crystal	space group	method	result
Ba₂CaCr₂O₆	I4/mmm, #139	r²SCAN + SOC	Cr orbital moment for magnetization along the c axis -0.025 Bohr magnetons; chromium orbital moment m_orb for S ∥ a -0.028 Bohr magnetons
Y6Bi3SbTe2	C2/m	r²SCAN+rVV10	single-crystal elastic constant C46 -10.0 GPa